orthorhombic UCu5In (#62) by r2SCAN -> calculated band gap 0.00 eV
Sm-type gadolinium by r2SCAN -> formation energy 0.02 eV per atom
(11-1)-oriented monoclinic Ag2HgSnTeS3 surface (#8) by r²SCAN+rVV10 (remark: perhaps lowered by a distortion) -> surface energy 0.43 J/m²
Ba2YFeO5 (P21/c) by r²SCAN+U -> shear modulus 41 GPa, Young's modulus 106 GPa
hexagonal FeInO3 (#194), start: r²SCAN by G0W0@r²SCAN -> band gap by G0W0 from r2SCAN 2.40 eV, least direct gap within one spin by G0W0 from r2SCAN 2.41 eV, splitting of the conduction edge between the spins by G0W0 from r2SCAN 0.00 eV, splitting of the valence edge between the spins by G0W0 from r2SCAN 0.00 eV
orthorhombic BaAl4S7 (#31) by r2SCAN -> formation energy -1.53 eV per atom
trigonal ordered Ga0.5Al0.5N (#156), neutral V_Ga defect, Ga-rich by r2SCAN -> formation energy 7.49 eV
tetragonal MnFeAl (#129) by r2SCAN -> calculated band gap 0.00 eV